formula; symmetry; functional; ΔE(VB1–VB2) [eV]
FrSbF6; R-3; r²SCAN; 0.00